Computed values

crystal & case & functional & remark & quadrupole coupling C_Q of ⁷¹Ga [MHz] \\
\hline
low-density a-InGaZnO4 (ρ = 4.75 g/cm³) & Ga atom (bonded to 4 O at 1.82 to 1.89 Å) (the higher in coupling of 2 such), melt-quench model no. 5, without defects & HSE06 on r²SCAN geometries & such values missed their lab check; a learned potential made the glass & 23.8 \\